DFT results

Compound	Space group	System	Method	Calculated band gap [eV]
PtNi6Zn2 (100)	#12	3.8 Å film	HISS	0.00
HfV2B6 (10-10)	#191	9.1 Å film	DFT-r2SCAN	0.00
PbO2	-	slab cut parallel to the (110) plane, about 9 Å thick	optB88-vdW	0.37
In2GaAl2BAs6	#8	-	DFT-HSE06	0.81
YbIr	Pm-3m	(110) surface, 9.3 Å film	DFT-HSE06	0.00
TiTaSi	-	(100) film, about 11 Å thick (on the ordered crystal's own axes), with Hf for the outermost Ti	DFT-HSE06	0.00
CaCu4Zn4	I4/m	-	HSE03	0.00
Ti2NiAl3 (10-10)	#194	13.2 Å film	DFT-HSE06	0.00
Ba2MgS2I2 (100)	#139	9.9 Å film	r²SCAN+rVV10+SOC	3.03
Y2OS2	#14	-	DFT-HSE06	3.58
SrGaSiH (11-20)	#156	4.2 Å film	HSE12	1.27
V5Al4 (110)	#139	6.1 Å film	DFT-HSE06	0.00